First-principles data

r²SCAN gives the Al5 Ni4 Ru1(110) surface (P4/m) (13.6 Å thick film) (remark: doubtful: it includes the strain energy of another functional's geometry) a surface energy of 2.24 J/m².
r²SCAN gives the Ba2 O6 Re1 Sr1(010) surface (C2/m) (11.9 Å thick film) a surface energy of 0.91 J/m².
rev-vdW-DF2 predicts that the Au1 Ca4 Zn1(101) surface (P4/mmm) (10.5 Å thick film) (remark: doubtful: it includes the strain energy of another functional's geometry) has a surface energy of 0.85 J/m².
PBEsol predicts that the (10-10) surface of RbFeMo2O8 (P-3) (14.8 Å film) (remark: not the ground state) has a surface energy of 1.51 J/m².
PET-OMat-S (machine-learned potential) gives the Fe1 Pt2 Zr5(010) surface (Pbam) (10.3 Å thick film) a surface energy of 1.45 J/m².
vdW-DF2 predicts that the (010) surface of CuVO3 (Cm) (11.0 Å film) (remark: doubtful: it includes the strain energy of another functional's geometry) has a surface energy of 0.81 J/m².
HSE06 gives the (100) surface of Zr3SiO (Cmcm) (7.0 Å film) (remark: doubtful: it includes the strain energy of another functional's geometry) a surface energy of 2.07 J/m².
LDA predicts that the (010) surface of Cd5S3SeTe (Imm2) (8.5 Å film) (remark: doubtful: it includes the strain energy of another functional's geometry) has a surface energy of 0.43 J/m².
PBEsol predicts that the Al1 Au1 Cu1 Mn1(110) surface (F$\bar{4}$3m) (8.6 Å thick film) has a surface energy of 1.47 J/m².
r²SCAN predicts that the Ga1 Ir2 Ni5(110) surface (Fmmm) (10.4 Å thick film) has a surface energy of 2.04 J/m².
SevenNet-0 (machine-learned potential) predicts that the Fe1 Ni4 Pt3(010) surface (Immm) (7.5 Å thick film) has a surface energy of 1.73 J/m².
r2SCAN+SOC predicts that the F3 Pd1(10$\bar{1}$0) surface (P321) (10.9 Å thick film) (remark: doubtful: it includes the strain energy of another functional's geometry) has a surface energy of 0.38 J/m².